Computed values

Compound; Symmetry; Case; Functional; Remark; Result
interstitial O at the Σ3 (112)[1-10] symmetric tilt grain boundary in fluorite CoSi2; -; one impurity atom per 1.04 nm²; DFT (PBEsol); "not checked against measurements; the fracture surfaces are metastable"; effect of solute on work of separation, per solute atom, Rice-Wang (positive = cohesion-enhancing, negative = embrittling), without solute rearrangement to other surface sites -0.93 eV
gaseous SnCl3(OPh); -; name: trichloro(phenoxo)tin; ωB97M-V without VV10//ωB97X-D3(BJ); not checked against measurements; static electronic polarizability (αxx + αyy + αzz)/3 22.4 Å^3
gas-phase reaction [AlEtCl2]2 → 2 AlEtCl2; -; -; ωB97M(2)//PBE0-D3(BJ); -; heat of dissociation at 298 K 129.8 kJ/mol
the second transition state in the aqueous cleavage of the Si-O bond of SiH3-OSiH3 (a cluster model of hydrogen silsesquioxane) by OH⁻; -; "3 further explicit waters, etchant at 1 mol/L, associative path; at this point: Si-O breaks"; ωB97M-V/SMD//B3LYP-D4; -; "Wiberg bond order (WBO) of the silicon–oxygen bond to the leaving group 0.23; IAO charge on the central Si atom 1.03 e; partial charge on the leaving oxygen from intrinsic atomic orbital analysis -1.03 e"
hydroxylated (101) face of α-cristobalite SiO2 with 4.9 OH nm⁻² present as single silanols; -; "band of the twist of CH2 bonded to two C (mixed with the wag of CH2 bonded to C and Si; one mode per cell) at the reacting site after the step O-H* + Si(nPr)(OMe)3 → O-Si(nPr)(OMe)2* + MeOH, lateral cell size 1.6 nm²"; DFT (PBEsol); "not checked against measurements; the product may have lower forms; rough, from few k-points"; in-plane infrared intensity Ix + Iy per cell 2.8 km/mol
few-layer WSe2 (N = 4, stacking order AbA BcB CbC AcA); -; sites labeled bottom to top, uppercase for anions and lowercase for cations; r²SCAN+rVV10; not checked against measurements; "share of the CBM partial charge density in layer 1 from the bottom 16 %; share of the CBM partial charge density in layer 2 from the bottom 34 %; share of the CBM partial charge density in layer 3 from the bottom 34 %; share of the CBM partial charge density in layer 4 from the bottom 16 %"
gaseous ReBr3; -; name: rhenium tribromide; ωB97X-D3(BJ); -; "Re Hirshfeld charge 0.38 e; minimum Hirshfeld charge on a single Br atom -0.13 e; maximum Br partial atomic charge (Hirshfeld) -0.12 e; Hirshfeld spin population on the Re atom 3.36; least positive Hirshfeld spin population of any bromine atom 0.18; highest Hirshfeld-partitioned spin population at a single Br center 0.23"
180° wall between polar domains on the (11-20) plane of wurtzite Al0.500Mg0.250Zr0.250N; -; armchair domain wall, single random-alloy snapshot (240 sites); HSE06 on r²SCAN+rVV10 geometries; "not checked against measurements; the walls aren't all flat"; "domain wall energy 161 mJ/m²; mean Eb for domain wall motion by one step, wall kept flat 103 mJ/m²"
H-transfer step from adsorbed CH2CH2CH2C to the Ir(211) surface, CH2CH2CH2C* → CHCH2CH2C* + H*; -; -; harmonic transition-state theory on RPBE//rev-vdW-DF2; -; "log10 of the forward rate coefficient in s⁻¹ at 200 °C 8.8; log10 of the forward rate coefficient in s⁻¹ at 300 °C 9.6; log10 of the forward rate coefficient in s⁻¹ at 400 °C 10.1; log10 of the backward rate constant in site⁻¹ s⁻¹ at 300 °C and unit coverages 7.3"
SiH3Cl(ads) on Mo(111); -; -; r²SCAN+rVV10//rev-vdW-DF2; "the same calculation in rev-vdW-DF2 missed its lab check; some starts fell apart, so it may be short-lived"; "surface binding energy of the adsorbate, Eb (negative if bound) -2.17 eV; formation energy relative to SiH4(g), HCl(g) and H2(g) -2.96 eV"
monoclinic HfO2; P21/c; P on O's site, on the O site with 3 Hf neighbours at a mean 2.08 Å, net spin 0 μB at charge +7 and 1 μB at charge +6; r2SCAN meta-GGA; "it has rearranged away from the named sites; one charge is never the lowest (negative U); an unsure charge correction; the host also self-traps holes; such barriers missed their lab check, and real ones can be far lower"; "classical h⁺ capture barrier (CCD curve crossing, q_initial = +6) 0.01 eV; Marcus barrier for hole capture in charge state +6 0.00 eV"
amorphous In-Ga-Zn oxide (In:Ga:Zn = 1:4:1); -; "Zn atom (bonded to 4 O; 2.61 Å from the defect) at an O vacancy holding two H (charge +2; as one H on metal and a hydroxyl; the missing O was bonded to 3 Ga; nearest metals Ga at 1.8 Å, Ga at 2.4 Å, Ga at 2.8 Å, Ga at 2.9 Å and Ga at 3.1 Å)"; HSE06 on r²SCAN geometries; "such values missed their lab check; a learned potential made the glass; the sign means little, as η is near 1"; ⁶⁷Zn quadrupolar coupling constant C_Q 16.7 MHz
the reaction Hf(N(CH3)2)3(NH2)* → Hf(N(CH3)2)3* + NH2* on Hf/N-terminated HfN(100); -; -; rev-vdW-DF2; "this method puts whole depositions too far uphill; the program warned about an electronic state"; energy change of the surface reaction, each species adsorbed on its own 0.87 eV
conversion of [Pb(H2O)6]²⁺ to dissolved [Pb(C4H4O6)(H2O)] in water with uptake of one C4H4O6²⁻ and loss of 5 H2O; -; ligand, in any protonation state: L-tartrate; r²SCAN-D4/SMD//B3LYP-D4 with no outer waters; "the same calculation in ωB97M-V/SMD missed its lab check; the method's mean absolute error on like measurements is 8.8 log units"; log10 of the stability constant at 25 °C 10.7
solid Al(thf)Cl3; -; molecular crystal, space group P21, hypothetical packing copied from the Ga analogue; rev-vdW-DF2; -; "density ρ 1.578 g/cm³; lattice constant along the unique axis 10.317 Å; frequency of the lowest optical mode at the Γ point 28 cm^-1"
aqueous cleavage of the Si-Si bond of SiF-Si under the dimer of a nine-atom cage cut from Si(100) and capped with H (a cluster model of silicon) by F⁻; -; 3 extra explicit H2O, [etchant] = 1 M, associative pathway; PBE0-D3(BJ)/SMD//B3LYP-D4; "this method missed its lab check; in ωB97M-V/SMD it lies below a neighboring minimum, so is no barrier from that side"; ΔG‡(TS1) vs. separated reactants (Si–F formation, 25 °C) 34.4 kJ/mol
F atom transfer from adsorbed Al(C2H5)F to the Al-terminated RuAl(100) surface, leaving Al(C2H5)*; -; -; harmonic transition-state theory on optB88-vdW//rev-vdW-DF2; the same calculation in rev-vdW-DF2 missed its lab check on barriers; "log10 of the forward rate coefficient in s⁻¹ at 200 °C 4.5; log10 of the forward rate coefficient in s⁻¹ at 300 °C 6.0; log10 of the forward rate coefficient in s⁻¹ at 400 °C 7.0; log10 of the backward rate constant in site⁻¹ s⁻¹ at 300 °C and unit coverages 10.8"
gas-phase dissociative electron attachment e⁻ + AlCpH2 → AlCpH⁻ (rearranged) + H; -; -; r²SCAN-D4//ωB97X-D3(BJ); not checked against measurements; minimum energy thermochemically required for the reaction at 0 K 2.25 eV
SiClF2* → SiClF* + F* on the Si-terminated tetragonal MoSi2(112) surface; -; -; RPBE//rev-vdW-DF2; not checked against measurements; energy change of the surface reaction, each species adsorbed on its own 0.08 eV
gaseous [CuBr]2; -; name: copper monobromide dimer; ωB97M-V without VV10//ωB97X-D3(BJ); -; magnitude of the dipole moment 0.00 D
Al-doped m-ZrO2 (P21/c, 12.5% cation substitution, charge-compensating vacancies at 3.12% of O sites, dopants sequentially filling neighboring cation planes normal to the polar-phase b axis); -; relaxed lattice, Zr28Al4O62 simulation cell; r²SCAN+rVV10; "not checked against measurements; the monoclinic phase is strongly distorted"; calculated E_gap (counting any defect levels) 4.29 eV
regular Hf–O bond near the interface between amorphous In2O3 and amorphous HfO2 on top of it; -; 2.0 Å into the amorphous HfO2 from interface 1, total charge 0, reaction: among the atoms of Hf-O + HF, a step that breaks In-O, In-O, In-O, In-O, In-O, Hf-O, Hf-O, Hf-F, Hf-O, Hf-O and Hf-F and forms In-O, In-O, In-O, In-O, Hf-O, Hf-O, Hf-F, Hf-F, Hf-O and Hf-O; r²SCAN+rVV10; "one path at one site in one model; a more direct path may be much lower; may include a change elsewhere in the stack; not checked against measurements"; "forward barrier height 1.41 eV; reverse activation energy 0.87 eV"
H at an interstitial site in amorphous Ga-Zn oxide (Ga:Zn = 1:5 at. ratio); -; mean over 19 sites with 3 Zn around the hydroxyl's O, Fermi level at the conduction band minimum, against ½H2; HSE06 hybrid DFT; "a learned potential made the glass; not checked against measurements"; formation energy in charge state +1 -0.49 eV
gaseous VMe3; -; name: trimethylvanadium; ωB97M-V without VV10//ωB97X-D3(BJ); -; magnitude of the dipole moment 0.39 D
Si2N2O (disilicon dinitride oxide); #36; oxygen antisite on the nitrogen site (O_N), charge 0, spin 1/2, about C1 symmetry, nucleus: O with 2 Si at 1.63 Å, part of the defect, 2.9 Å from the atom with the most spin; r²SCAN on HSE06 geometries; this charge is never the stable one; "oxygen-17 quadrupole coupling constant (QCC) -5.00 MHz; Voronoi atomic spin population ρ 0.000 electrons"
amorphous ternary oxide containing indium and zinc in a mole ratio of 1 to 1; -; Zn atom (bonded to 4 O at 1.89 to 2.08 Å) (the lower in coupling of 2 such), quenched sample no. 2, free of defects; r2SCAN meta-GGA; "such values missed their lab check; a learned potential made the glass"; "⁶⁷Zn quadrupolar coupling constant C_Q -24.4 MHz; asymmetry parameter of the nuclear quadrupole interaction 0.19"
4H-carborundum; -; manganese-on-silicon substitution (Mn_Si), quasicubic silicon position in the 4H lattice, net charge -2, 5 unpaired e⁻, defect conc. 1 x 10^20 cm^-3, free-carrier scattering not included; PBEsol (partly with r²SCAN force constants) + T-matrix and Boltzmann transport; "the same calculation in r2SCAN missed its lab check on dopants that give free carriers; the defect's scattering is probably a little low; leaves out scattering by the defect's spin or reorientation"; "lattice thermal conductivity perpendicular to the c axis at 300 K 205 W/(m·K); phonon thermal conductivity parallel to the c-axis at T = 300 K 183 W/(m·K)"
fully passivated Ge(100)-2×1 with one OH on each dimer atom along one side of the row and one H on each along the other; -; loss peak (mostly the Ge-H stretch of GeH bonded to three Ge) in the infrared difference spectrum (after less before, reacting groups only, field normal to the surface, 20 cm-1 line width) of the step O-H* + HfCl4 → O-HfCl3* + HCl, lateral cell size 1.3 nm²; r²SCAN+rVV10; the product may have lower forms; harm. freq. 2072 cm^-1
P adatom layer on the (211) face of rhodium; -; simulation cell of 1.07 nm² in the surface plane; rev-vdW-DF2; "the surface itself rearranges; at best metastable in rev-vdW-DF2; may be far too high, as forms that rebuild the surface were set aside"; E_form per adsorbate (mean, 20.6 nm⁻², reference states PH3(g), H2(g)) -0.90 eV
CrB-type calcium monosilicide; #63; -; r2SCAN meta-GGA; not checked against measurements; "aa component of the squared intraband plasma frequency, (ħω_p,aa)² 7.42 eV²; squared Drude plasma frequency (ħω_p)² along b 3.71 eV²; squared Drude plasma frequency (ħω_p)² along c 11.1 eV²"
gas-phase dissociative electron attachment e⁻ + SiH2(NMe3) → SiH2⁻ + NMe3; -; -; B2GP-PLYP-D3(BJ)//ωB97X-D3(BJ); not checked against measurements; minimum energy thermochemically required for the reaction at 0 K 0.39 eV
isolated neutral Cu–Br diatomic system; -; lowest electronic state found, classical scattering, repulsive part of the potential, vs. center-of-mass energy; scalar-relativistic CCSD(T); not checked against measurements; momentum-transport cross section for collisions at 100 eV 3.63 Å²